Computed values

1. Sr-Au-Bi compound SrAu₂Bi in Fm-3m: r2SCAN+rVV10 Bader partial charge averaged over Sr sites 1.39 e, Bader partial charge averaged over Au sites -0.79 e, Bader partial charge averaged over Bi sites 0.18 e
2. Y-Pd-In compound Y₁₂Pd₆In in Im-3: r²SCAN Bader partial charge averaged over Y sites 1.27 e, Bader partial charge averaged over Pd sites -2.03 e, Bader partial charge averaged over In sites -2.60 e
3. AsI₄Tl in C2/c: r2SCAN+rVV10 Bader partial charge averaged over Tl sites 0.62 e, Bader partial charge averaged over As sites 0.66 e, Bader partial charge averaged over I sites -0.32 e
4. cesium potassium cobalt oxide (CsK₂CoO₂) in I4/mmm: r²SCAN Bader partial charge averaged over Cs sites 0.72 e, Bader partial charge averaged over K sites 0.80 e, Bader partial charge averaged over Co sites 0.33 e, Bader partial charge averaged over O sites -1.32 e
5. Sm(NH2SO3)3·H2O in P-1: r2SCAN+rVV10 Bader partial charge averaged over Sm sites 2.40 e, Bader partial charge averaged over N sites -1.39 e, Bader partial charge averaged over H sites 0.51 e, Bader partial charge averaged over S sites 3.92 e, Bader partial charge averaged over O sites -1.41 e
6. BCGdNi in P4/nmm: r²SCAN Bader partial charge averaged over Gd sites 1.76 e, Bader partial charge averaged over Ni sites -0.12 e, Bader partial charge averaged over B sites 0.51 e, Bader partial charge averaged over C sites -2.14 e
7. yttrium iridium palladium silicide (Y₂Ir₃PdSi₄) in P-4m2: r²SCAN Bader partial charge averaged over Y sites 1.81 e, Bader partial charge averaged over Ir sites -2.23 e, Bader partial charge averaged over Pd sites -0.73 e, Bader partial charge averaged over Si sites 0.95 e
8. La-Ir-Cu compound La₂IrCu in Amm2: r²SCAN Bader partial charge averaged over La sites 1.31 e, Bader partial charge averaged over Ir sites -1.74 e, Bader partial charge averaged over Cu sites -0.88 e
9. strontium rhodium phosphide (SrRh₄P₂) in P4₂/mnm: r²SCAN Bader partial charge averaged over Sr sites 1.35 e, Bader partial charge averaged over Rh sites -0.17 e, Bader partial charge averaged over P sites -0.33 e
10. Li-Y-Cu-In compound LiYCuIn in F-43m: r²SCAN Bader partial charge averaged over Li sites 0.83 e, Bader partial charge averaged over Y sites 1.46 e, Bader partial charge averaged over Cu sites -1.14 e, Bader partial charge averaged over In sites -1.15 e
11. Tl2AgInBr6 in P21/c: r2SCAN+rVV10 Bader partial charge averaged over Tl sites 0.71 e, Bader partial charge averaged over Ag sites 0.56 e, Bader partial charge averaged over In sites 1.50 e, Bader partial charge averaged over Br sites -0.58 e
12. N₂O₁₁Sr₂Ti₆ in Cm: r²SCAN Bader partial charge averaged over Sr sites 1.67 e, Bader partial charge averaged over Ti sites 2.26 e, Bader partial charge averaged over O sites -1.26 e, Bader partial charge averaged over N sites -1.51 e
13. scandium silver telluride (Sc₇Ag₂Te₂) in Imm2: r²SCAN Bader partial charge averaged over Sc sites 1.30 e, Bader partial charge averaged over Ag sites -2.77 e, Bader partial charge averaged over Te sites -1.77 e
14. Ag2MoO4 in Fd-3m: r²SCAN Bader partial charge averaged over Ag sites 0.76 e, Bader partial charge averaged over Mo sites 2.66 e, Bader partial charge averaged over O sites -1.05 e
15. cesium potassium mercury fluoride (Cs₃K₃HgF₈) in R-3m: r²SCAN Bader partial charge averaged over Cs sites 0.90 e, Bader partial charge averaged over K sites 0.89 e, Bader partial charge averaged over Hg sites 1.26 e, Bader partial charge averaged over F sites -0.83 e
16. PtCu3Zn in C2/m: r²SCAN Bader partial charge averaged over Pt sites -0.84 e, Bader partial charge averaged over Cu sites 0.14 e, Bader partial charge averaged over Zn sites 0.43 e